Calculated properties

According to r²SCAN, La₂ZnSnO₆ in R-3, no. 148 has a Bader volume averaged over La sites of 18.2 Å^3, a Bader volume averaged over Zn sites of 8.4 Å^3, a Bader volume averaged over Sn sites of 9.4 Å^3 and a Bader volume averaged over O sites of 12.7 Å^3.